| crystal | space group | case | functional | result |
|---|---|---|---|---|
| MgZr3N | Pm-3m | - | LDA | lowest optical phonon at the zone centre (negative if imaginary) 177.9 cm⁻¹ |
| RhNi2Zn3 intermetallic | P4/mmm | - | PBEsol | phonon-limited resistivity at 300 K 6 μΩ cm |
| Y3RuZn2 intermetallic | P4/mmm | - | HSE06 | volume 22 Å³/atom |
| yttrium tin antimonide YSnSb2 | P4/mmm | - | LDA | volume 28 Å³/atom |
| SrLi2GeS2Se2 | C2 | -2% biaxial strain in the (001) plane | r2SCAN+D3(BJ) | calculated band gap 2.0 eV |
| cadmium mercury zinc selenide Cd2HgZnSe4 | R3m | - | r2SCAN | mean electron mass 0.06 m_e |
| Zn2Cu3Ge | R-3m | - | LDA | energy of formation 0.0 eV/atom |
| ZnIn2GeO6 | P-3m1 | - | rVV10 | volume 13 Å³/atom |